First-principles data

- (110) Al4Co5W surface (P4/mmm), d_slab = 5.9 Å: GGA-PBEsol surface energy 2.65 J/m2
- (001) Ti2Hf2N3 surface (C2/m), d_slab = 5.1 Å: r²SCAN surface energy 2.24 J/m2